Computed values

intermetallic PdCu2Li2 (#166), same cell size and shape as PdCu2Zn2 / r2SCAN / incompressibility 61 GPa
Na2TiN2 (sodium titanium nitride) (#164) / r2SCAN / incompressibility 45 GPa
V5RhAl2 (P-4m2) / MACE-MPA-0 (machine-learned potential) / incompressibility 143 GPa
Fe3As (iron arsenide) (#223) / optB88-vdW / incompressibility 158 GPa
HfRuGe (hafnium ruthenium germanide) (#46) / PET-OMat-S (machine-learned potential) / incompressibility 182 GPa
BiSb3P4Te4 (#1) / vdW-DF2 (remark: doubtful: it relaxed to a cell whose proportions differ from the given one's by over 8%) / incompressibility 14 GPa
CaB2Se4 (#66) / r2SCAN / incompressibility 45 GPa
ordered Zn0.75Hg0.25S0.75Se0.25 (#38) / PBEsol / incompressibility 70 GPa
Hf2AuNiCu2In2 (P-4m2) / SevenNet-l3i5 (machine-learned potential) / incompressibility 118 GPa
ordered Zr0.5Ti1.5B (#1), P1 configuration, 46% heteroatomic pairs / PET-OMat-S (machine-learned potential) / incompressibility 134 GPa
Li4HF3 (#221) / WC / incompressibility 62 GPa
La6MoO12 (lanthanum molybdenum oxide) (#148) / PET-OMat-S (machine-learned potential) / incompressibility 120 GPa
BaAl2Hf2O8 (barium aluminum hafnium oxide) (#147) / PBEsol / incompressibility 73 GPa
Cd2GaBiO6 (cadmium gallium bismuth oxide) (#146) / MACE-MPA-0 (machine-learned potential) / incompressibility 137 GPa
intermetallic FeCu8 (#139) / SevenNet-0 (machine-learned potential) / incompressibility 132 GPa
Bi2Ca5OSe (#123) / r2SCAN / incompressibility 49 GPa